DFT results

O'3-sodium nickel oxide / DFT-r2SCAN / spin polarisation of a current along its best direction 0.0 % / largest altermagnetic splitting 0.00 eV / mean altermagnetic splitting 0.000 eV
AlBaN$_{3}$Si (space group Cc) / DFT-r2SCAN / bulk modulus 166 GPa